MnTcO3 (R-3, No. 148) by r2SCAN+U+rVV10 → largest atomic magnetic moment 4.04 μ_B, magnetisation μ_0M 0.42 T, ferromagnetic stabilization energy relative to the lowest competing magnetic order -185 meV per magnetic atom
ThHfO4 (I4_1/a, No. 88) by HSE06 hybrid DFT → heat of formation -3.76 eV atom⁻¹
ThOF2 (Pnma, No. 62) by r2SCAN meta-GGA → heat of formation -4.30 eV atom⁻¹ [experiment: ThOF2 (phase not stated): formation enthalpy -1665.2 kJ/mol (298 K)]
Ba2BeO3 (Cmcm, No. 63) by r2SCAN meta-GGA → V/N 16.0 A^3/atom
KLiSO4 (I-4) by HSE06 hybrid DFT → calculated min. direct gap 7.49 eV, crystal density 2.30 g/cc, energy above the convex hull of competing phases 9 meV atom⁻¹ [experiment: KLiSO4 (P63): density 2.393 g/cm³]
Rb2PdCl4 (P4/mmm, No. 123) by HSE06 hybrid DFT → calculated energy gap 3.24 eV
(NH4)2(Br2)Br2 (Cmce, No. 64) by r2SCAN+rVV10 → magnetic moment 0.00 μ_B/atom
Cu3ScS3 (R-3) by HSE06 hybrid DFT → heat of formation -0.97 eV atom⁻¹
KCuS (P4/nmm) by r2SCAN+rVV10 → crystal density 3.76 g/cc, energy above the convex hull of competing phases 100 meV atom⁻¹, cohesive energy E_c 3.47 eV atom⁻¹
Ca3Th3Sb2Se6 (C2) by r2SCAN meta-GGA → calculated energy gap 0.73 eV
Li4MnOsN4 (P-4m2, No. 115) by a learned potential, which relaxed it where DFT didn't → volume of the structure optimised with an ML potential alone 10.70 A^3/atom, formation energy after relaxation with a machine-learned potential only -0.223 eV atom⁻¹, ML-predicted energy above hull at the ML-relaxed geometry 210 meV atom⁻¹
Cs5Ni4O9 (Immm, No. 71) by r2SCAN meta-GGA (remark: the magnetic order is undecided) → magnetic moment 0.28 μ_B/atom
RbKNaSb (F-43m, No. 216), element: Na by PBEsol, harmonic → softest optical mode frequency at q = 0 in GGA-PBEsol (negative if unstable) 65 cm-1, ω_max(Γ) (PBEsol, no NAC) 128 cm-1, PBEsol frequency of the softest cell-doubling mode (negative values denote imaginary modes) 32 cm-1, most negative phonon frequency (PBEsol, 0 if no imaginary modes) 0 cm-1, highest phonon frequency calculated with PBEsol 150 cm-1, mean vibrational frequency calculated with the PBEsol functional 88 cm-1
NaMnCd3P3 (R3m, No. 160) by r2SCAN+rVV10 → ferromagnetic stabilization energy relative to the lowest competing magnetic order -338 meV per magnetic atom
LaNiAl (P-62m) by r2SCAN meta-GGA → calculated energy gap 0.00 eV [experiment: LaNiAl (phase not stated): band gap 0 eV (a metal, no gap)]
BeAl2S4 (I-42m, No. 121) by DFT (PBE) → V/N 19.5 A^3/atom